Relaxed structures from a DFT study of interstitial O near the interface of amorphous HfO2 on amorphous InGa3Zn2O8

They can include metastable forms and reference structures, such as a clean host or a free molecule. Learned potentials proposed many of the starting structures, and made any amorphous part.

A periodic cell (Ga60Hf80In20O321Zn40), relaxed in HSE06:
521
Lattice="11 11 0 -11 11 0 0 0 25.96" pbc="T T T"
O -4.715 8.411 0.018
O 6.302 8.39 0.015
Ga 0.871 4.851 0.182
Ga 0.871 15.86 0.185
O 0.628 1.331 0.379
O 0.633 12.334 0.377
Ga 1.814 9.346 0.564
Ga -9.189 9.353 0.559
O 4.518 5.752 0.735
O -6.711 10.991 0.657
O 4.294 10.987 0.665
O 4.505 16.762 0.739
O 0.534 8.051 0.833
O 0.559 19.032 0.811
O -0.719 5.839 0.943
O -7.549 8.468 0.913
O 3.455 8.462 0.91
O -0.726 16.845 0.945
Zn -6.237 12.892 0.99
Zn 4.76 12.894 0.995
In -1.265 2.445 1.096
In -1.257 13.436 1.096
O -3.28 9.958 1.324
O 7.708 9.966 1.323
O 1.832 5.504 1.67
O -3.819 5.86 1.715
Zn -3.707 11.849 1.71
Zn 7.284 11.856 1.717
O 1.829 16.503 1.678
O -3.814 16.86 1.717
Zn -3.92 7.969 1.787
Zn 7.084 7.967 1.792
In -1.212 9.806 1.837
In 9.777 9.82 1.844
O -9.98 10.358 1.938
O 1.036 10.363 1.94
Ga -6.499 9.775 2.086
Ga 4.502 9.776 2.097
Ga -9.607 12.289 2.129
Ga 1.398 12.287 2.131
O -4.779 13.614 2.145
O 6.219 13.62 2.148
Zn -5.288 15.573 2.09
Zn 5.706 15.581 2.087
O -7.856 13.023 2.173
O 3.148 13.022 2.182
Ga 0.514 6.765 2.269
Ga 0.51 17.767 2.268
O -1.963 18.788 2.347
O 0.579 3.022 2.387
O -1.97 7.773 2.351
O 0.586 14.017 2.391
Ga -2.105 5.618 2.538
In 3.468 6.762 2.45
O -1.649 11.859 2.47
O 9.341 11.869 2.473
O -2.101 14.723 2.543
Ga -2.101 16.607 2.538
In 3.462 17.767 2.454
O -2.101 3.73 2.552
Zn 2.614 3.836 2.691
Zn 2.616 14.838 2.696
O -5.783 8.08 2.859
O 5.218 8.076 2.86
O -5.23 11.049 2.974
O 5.77 11.052 2.988
O 1.723 7.85 3.143
O 1.712 18.853 3.146
O 4.223 4.901 3.361
O 4.224 15.905 3.366
O -0.405 5.788 3.55
O -7.666 10.173 3.456
O 3.34 10.168 3.47
O -0.407 16.782 3.547
Zn -3.437 13.864 3.623
Zn 7.549 13.881 3.627
Ga -9.493 9.662 3.72
Ga 1.51 9.658 3.723
Zn -6.958 12.01 3.696
Zn 4.041 12.01 3.709
Ga 0.152 4.061 3.883
Ga 0.158 15.057 3.886
O -0.708 9.636 3.974
O -0.716 20.648 3.982
O 1.174 11.748 4.071
O -9.832 11.76 4.065
O -2.812 6.047 4.304
O -2.811 17.05 4.301
In -1.955 7.955 4.495
Ga -4.253 10.651 4.456
Ga 6.739 10.652 4.475
In -0.909 11.783 4.498
In 10.081 11.797 4.495
In -1.959 18.96 4.492
O 1.887 4.254 4.56
O 1.889 15.267 4.559
Ga -5.555 7.881 4.704
Ga 5.444 7.873 4.706
O -3.905 8.887 4.671
O 7.089 8.886 4.678
O 3.463 6.883 4.871
O -2.971 11.957 4.931
O 8.02 11.963 4.944
O 3.471 17.895 4.862
O -0.766 2.962 5.034
O -0.768 13.945 5.018
Ga 3.451 5.04 5.143
O -4.39 14.563 5.09
O 6.598 14.571 5.101
Ga 3.45 16.052 5.148
O -7.317 12.971 5.262
O 3.679 12.963 5.28
Ga -3.79 5.197 5.56
O 1.607 9.305 5.574
Ga -3.78 16.188 5.558
O 1.614 20.31 5.568
O -5.102 6.45 5.717
O 5.895 6.429 5.705
O -5.131 11.249 5.951
O 5.862 11.24 5.976
In 1.901 12.243 6.018
In -9.102 12.286 6.005
Ga 2.745 8.017 6.101
Ga 2.755 19.026 6.095
Zn -5.922 13.892 6.161
Zn 5.057 13.91 6.178
O -6.438 8.702 6.309
O 4.557 8.687 6.311
O -1.277 18.902 6.444
O -0.19 0.329 6.523
O -1.282 7.904 6.451
O -0.195 11.322 6.544
Zn 0.013 9.314 6.679
Zn 0.018 20.316 6.661
Ga -0.591 3.407 6.802
O 4.07 4.517 6.808
Ga -3.536 12.096 6.756
Ga 7.448 12.107 6.768
Ga -0.576 14.378 6.787
O 4.063 15.546 6.821
Ga -6.269 10.388 7.074
Ga 4.731 10.365 7.103
O -0.45 16.134 7.212
O 1.009 2.635 7.326
O -3.074 5.192 7.281
O -0.492 5.151 7.279
O 1.032 13.632 7.306
O -3.043 16.154 7.272
Zn -5.362 7.244 7.411
Zn 5.631 7.235 7.396
O -7.97 11.038 7.362
O 3.024 11.009 7.383
O -1.938 2.332 7.581
Ga -1.904 6.624 7.62
O -4.677 13.302 7.572
O -1.917 13.305 7.578
O 6.311 13.318 7.579
Ga -1.87 17.587 7.588
O 2.005 7.433 7.673
O 2.033 18.424 7.668
O -2.686 10.755 7.78
O 8.318 10.773 7.792
O 7.387 7.617 8.191
O -3.61 7.653 8.221
Ga -1.068 11.616 8.206
Ga 9.942 11.65 8.156
Zn 0.93 16.873 8.216
Zn 0.881 5.912 8.264
O 5.806 10.346 8.569
O -5.219 10.392 8.562
O 0.433 20.821 8.618
In -3.356 3.636 8.706
Ga 4.193 4.667 8.727
O 0.379 9.84 8.654
In -3.324 14.582 8.7
Ga -3.571 9.419 8.839
Ga 7.454 9.385 8.808
Ga 4.177 15.695 8.757
O 4.503 6.648 8.857
O -6.476 6.697 8.887
Ga -8.793 10.392 8.882
Ga 2.192 10.364 8.904
Zn 1.717 2.684 9.041
Zn 1.739 13.677 9.015
O -7.271 13.896 9.127
O 3.737 13.903 9.124
O -0.832 6.908 9.211
Zn -5.492 12.478 9.161
Zn 5.48 12.51 9.154
O -0.776 17.833 9.163
Ga 2.808 7.405 9.407
Ga 2.826 18.416 9.403
O 3.449 9.169 9.517
O -5.017 15.623 9.502
O 5.963 15.669 9.519
O 2.321 5.495 9.574
O -7.562 9.2 9.551
O 2.357 16.482 9.563
O -1.006 1.005 9.977
Ga -0.309 8.719 10.008
O 8.985 9.182 10.016
O -9.042 11.814 9.971
O 1.914 11.802 9.963
O -1.089 11.996 10.04
Ga -0.235 19.683 9.951
In 6.285 6.605 10.131
O -2.089 9.353 10.123
O -3.844 13.058 10.129
O 7.129 13.112 10.133
In -4.686 6.643 10.176
O -2.217 4.193 10.479
O -4.616 8.831 10.468
O 6.419 8.785 10.459
O -2.144 15.103 10.459
O 1.313 7.875 10.579
O 4.707 11.648 10.625
Ga -1.424 16.798 10.606
O 1.338 18.85 10.577
Ga -1.475 5.875 10.689
Ga 4.851 9.845 10.663
Ga -6.173 9.871 10.681
O -6.195 11.684 10.729
O 1.107 3.193 10.788
O 1.126 14.18 10.765
Ga 8.408 12.09 10.896
Ga -2.693 11.925 10.993
In -7.635 13.073 11.14
In 3.328 13.052 11.137
O -2.868 17.737 11.103
O -2.868 6.895 11.165
Zn -10.46 11.48 11.19
Zn 0.49 11.485 11.173
Ga 1.827 4.885 11.379
Ga 1.844 15.867 11.388
Ga 8.016 8.597 11.547
O 3.501 4.088 11.687
O -0.044 5.362 11.691
Ga -3.094 8.828 11.67
Zn -3.717 14.455 11.674
Zn 7.306 14.491 11.731
O 3.521 15.067 11.68
O -0.025 16.348 11.665
O 0.063 9.638 11.833
O 7.959 10.567 11.844
O 0.073 20.636 11.819
O -5.8 6.585 11.919
O 5.206 6.617 11.892
In -0.654 14.112 12.078
In -0.625 3.138 12.156
O -3.384 10.707 12.18
O 4.341 9.274 12.32
O -6.551 9.332 12.38
Ga 4.779 5.021 12.548
Ga 1.131 8.09 12.476
O -2.552 13.054 12.506
O 8.492 13.06 12.489
Ga 1.108 19.096 12.476
O 6.777 10.948 12.553
Ga 4.789 15.978 12.568
O 2.068 6.376 12.791
O 2.061 17.383 12.785
O 0.152 1.289 12.925
O -8.041 12.093 12.898
O 2.977 12.114 12.933
O 0.142 12.299 12.92
Zn 5.693 8.124 13.139
O -4.933 14.835 13.055
O 6.088 14.818 13.129
Zn -5.33 8.039 13.183
O 7.614 8.268 13.277
O 1.232 14.791 13.347
O 1.209 3.778 13.397
O -0.422 7.478 13.401
O -3.43 8.281 13.366
Zn 10.291 10.475 13.429
O -0.444 18.46 13.372
Zn -0.627 10.451 13.46
Zn -7.592 10.29 13.575
Zn 3.417 10.293 13.567
O -1.384 15.249 13.736
O -1.407 4.307 13.765
Hf 0.172 16.563 13.829
Hf 0.19 5.582 13.86
O 2.093 8.664 14.047
O 2.093 19.672 14.036
Hf -3.595 11.832 14.065
Hf 1.803 2.069 14.156
Hf 7.296 11.964 14.24
Hf 1.781 13.099 14.15
O 4.246 5.292 14.332
O 4.211 16.28 14.332
Zn -2.034 7.637 14.517
Zn -2.056 18.61 14.503
Hf 3.15 6.962 14.662
O -2.145 10.705 14.704
O 8.81 10.796 14.694
Hf 3.114 17.951 14.657
O 4.919 7.956 14.928
O -5.28 12.864 14.906
O -6.105 7.898 14.957
O 5.641 12.934 15.059
O 0.247 21.498 15.129
O -4.846 10.474 15.229
O 0.282 10.519 15.157
Hf -5.667 14.818 15.178
O 1.61 5.766 15.322
O -2.467 13.143 15.304
Hf 5.308 14.887 15.263
O 1.579 16.751 15.302
O 6.14 10.545 15.353
O 3.048 10.831 15.408
O -7.97 10.869 15.399
O 8.564 13.232 15.378
O -7.824 13.891 15.48
O 3.113 13.92 15.514
O -0.98 5.975 15.612
O -3.953 15.919 15.606
O -1.018 16.945 15.577
Hf -2.087 4.215 15.744
O -3.971 4.963 15.682
Hf -2.098 15.154 15.696
O 0.697 1.91 15.836
O 0.661 12.93 15.826
Hf -1.051 11.83 16.093
Hf 9.96 11.843 16.088
O -3.003 18.926 16.14
Hf 1.532 20.438 16.149
O -2.979 7.899 16.169
Hf 1.545 9.428 16.166
Hf -6.267 11.585 16.276
Hf -4.825 8.733 16.372
Hf 6.163 8.758 16.399
Hf 4.667 11.595 16.367
O 2.707 7.687 16.583
O 2.67 18.678 16.574
O -0.032 8.091 16.815
O -0.052 19.081 16.788
O -0.051 4.041 16.96
Hf 0.609 6.158 17.044
O -0.064 15.041 16.953
Hf 0.579 17.149 17.018
Hf 1.889 2.982 17.183
Hf 1.855 13.987 17.19
O -5.698 14.967 17.177
O 5.255 15.017 17.251
O -6.271 9.77 17.447
O 4.732 9.781 17.538
O 9.936 10.396 17.538
O -5.526 7.198 17.616
O 5.464 7.196 17.599
O -1.07 10.397 17.556
O -2.572 4.307 17.715
O -4.957 12.162 17.716
O -2.581 15.297 17.669
Hf -1.922 8.492 17.825
O 6.032 12.182 17.762
Hf -4.227 16.555 17.832
Hf -1.926 19.492 17.803
O -1.417 1.841 17.889
Hf -4.223 5.564 17.887
O -8.891 10.091 17.898
O 2.108 10.107 17.909
O -7.479 12.777 17.855
O 3.495 12.782 17.885
O -1.437 12.851 17.87
O 2.134 4.847 17.993
O -3.67 9.585 18.032
O 7.335 9.588 18.044
O 2.112 15.857 17.98
Hf -7.355 8.086 18.401
Hf 3.645 8.083 18.422
O 1.087 1.777 18.642
O -2.811 6.816 18.729
O 1.047 12.761 18.653
O -2.811 17.812 18.688
Hf -0.951 14.656 18.839
Hf -0.925 3.642 18.856
O -0.257 5.749 18.892
Hf -5.722 13.781 18.859
Hf 5.267 13.785 18.901
O -0.267 16.76 18.876
O 1.674 7.546 19.045
O 1.677 18.561 19.053
Hf -0.829 11.481 19.245
Hf -8.301 11.473 19.328
Hf 10.16 11.455 19.251
Hf -4.436 11.011 19.357
Hf 6.547 11.005 19.371
Hf 2.677 11.472 19.365
O -4.9 15.707 19.491
O 3.831 6.411 19.644
O -0.896 8.385 19.606
O 6.137 15.68 19.557
O 3.829 17.398 19.632
O -0.909 19.402 19.59
Hf 1.785 5.639 19.911
O -4.03 13.092 19.861
O 6.956 13.082 19.896
Hf 1.777 16.65 19.898
O -7.51 9.43 20.008
O 3.439 9.429 20.039
O -6.322 11.935 20.008
O 4.652 11.939 20.037
O -10.173 10.735 20.184
O 0.813 10.732 20.2
O -2.528 10.817 20.166
O 8.458 10.815 20.172
O -2.157 15.506 20.213
O 0.749 3.917 20.31
O -2.122 4.489 20.254
O 0.728 14.928 20.298
O -6.83 14.426 20.448
Hf -1.569 17.466 20.428
O -1.082 2.083 20.464
Hf -1.557 6.461 20.451
O -1.122 13.109 20.469
O 4.15 14.435 20.47
Hf 0.896 8.738 20.559
Hf 0.882 19.742 20.553
O -4.771 9.799 21.009
O 6.213 9.793 21.025
O -8.612 12.577 21.145
Hf 4.73 5.317 21.18
O 2.356 12.599 21.162
Hf 4.712 16.328 21.202
O 0.395 6.754 21.296
Hf -3.368 14.299 21.321
Hf 7.591 14.333 21.323
O 0.382 17.764 21.286
O -2.921 18.681 21.347
O -2.911 7.682 21.363
Hf 0.598 2.324 21.519
Hf 0.567 13.354 21.53
O 2.665 5.593 21.741
O 2.65 16.603 21.736
Hf -6.582 9.062 21.849
Hf 4.406 9.052 21.866
Hf -2.822 9.622 21.857
Hf 8.17 9.618 21.86
O -5.698 7.198 21.999
O 5.309 7.186 22.001
O -0.679 9.454 21.988
Hf -6.783 13.009 22.025
Hf 4.192 13.013 22.047
O -4.385 15.909 22.014
O -0.69 20.465 21.977
O -4.404 4.928 22.056
O 2.312 8.425 22.102
O 2.31 19.437 22.081
O -1.899 16.654 22.436
O -1.901 5.668 22.469
O -6.759 10.966 22.532
O 4.215 10.962 22.54
O -4.77 13.159 22.525
O 6.199 13.174 22.543
O -6.77 14.972 22.91
O 4.206 14.985 22.925
Hf -3.757 17.668 22.946
O -2.328 2.823 22.958
Hf -3.76 6.687 22.965
O -2.307 13.827 22.974
O 0.467 3.475 23.137
Hf 1.654 6.763 23.076
O 0.464 14.5 23.143
Hf 1.651 17.777 23.069
O 0.45 0.943 23.235
O 0.441 11.955 23.242
O -3.771 8.72 23.514
O 7.254 8.695 23.525
O 8.717 10.75 23.531
O -2.276 10.752 23.527
Hf -0.276 10.163 23.79
Hf -0.286 21.165 23.786
Hf -1.345 4.371 23.884
Hf -1.359 15.404 23.905
O 0.378 8.204 23.991
O -6.725 8.924 24.011
O 4.288 8.92 24.019
O -7.829 12.708 24.033
O 3.168 12.708 24.048
O 0.363 19.21 23.978
O 3.121 6.363 24.407
Hf -3.899 13.209 24.421
Hf 7.09 13.218 24.423
O 3.113 17.373 24.404
O 0.321 5.787 24.504
O -5.203 5.985 24.489
O 5.806 5.972 24.477
O 0.325 16.798 24.508
Hf -7.067 10.857 24.559
Hf 3.927 10.853 24.568
Hf 1.271 2.186 24.67
O -2.503 6.583 24.731
O -4.915 11.311 24.695
O 6.082 11.309 24.693
Hf 1.264 13.2 24.67
O -2.474 17.517 24.706
Hf 4.145 4.491 24.789
Hf 4.139 15.504 24.803
O -9.083 10.291 24.961
O 1.919 10.281 24.963
O -2.962 3.932 25.084
O -2.97 14.92 25.096
Hf -3.478 9.969 25.162
Hf 7.516 9.968 25.164
Hf -0.786 7.353 25.396
Hf -6.361 7.474 25.366
Hf 4.649 7.461 25.367
O -5.583 14.012 25.412
O 5.415 14.021 25.42
Hf -0.788 18.359 25.397
O -0.32 3.495 25.538
O 2.334 3.829 25.47
O -1.365 9.41 25.53
O -0.322 14.505 25.544
O 2.332 14.835 25.48
O -1.37 20.407 25.537
Zn -3.777 5.5 25.812
Zn -3.782 16.494 25.816
O -2.787 12.281 25.895
O 8.206 12.293 25.899
